DFT results

Ti-Cu-Ga-Al compound TiCuGaAl in Pmmm
functional: HSE
bulk modulus K: 124 GPa

YTiB4 (yttrium titanium boride) in Immm
functional: GGA-PBEsol
bulk modulus K: 208 GPa

Hf2SnSTe3Se2 in P1
functional: r2SCAN+D3(BJ)
bulk modulus K: 21 GPa

Fe3CuNi2Ge2 in Fmmm
functional: GGA-PBEsol
bulk modulus K: 197 GPa

Y2Co4SiGeAs2 in Amm2
functional: PET-OMat-S (machine-learned potential)
bulk modulus K: 125 GPa

Pd2CuAl3 in P-3m1
functional: PET-OMat-S (machine-learned potential)
bulk modulus K: 138 GPa

YCuInAl4 in P4/mmm
functional: SevenNet-l3i5 (machine-learned potential)
bulk modulus K: 81 GPa

YLu3Al4 in Im-3m
functional: GGA-PBEsol
bulk modulus K: 71 GPa

Zr-Au-Zn compound ZrAuZn2 in F-43m
functional: GGA-PBEsol
bulk modulus K: 133 GPa

MgZn4Se4Te in Imm2
functional: GGA-PBEsol
bulk modulus K: 58 GPa

Nb-Cu compound Nb4Cu3 in P6/mmm
functional: MACE-MPA-0 (machine-learned potential)
bulk modulus K: 169 GPa

Hf-Ti-Zn-In compound HfTiZnIn in P4mm
functional: HSE
bulk modulus K: 107 GPa